Calculated properties

formula; symmetry; method; lowest q = 0 optical phonon frequency ν_opt (minus sign if imaginary) [1/cm]
AlCl₃ (aluminium trichloride); R-3, No. 148; HSE06+D3; 114.6
Ag₂Ga₂Se₃Te; C2, No. 5; r²SCAN; 24.49
Nb-Mn-Ru compound Nb₂MnRu; Fm-3m, No. 225; HSE12; 189.9
Sn3Pb2Si3; Amm2; LDA; 27.39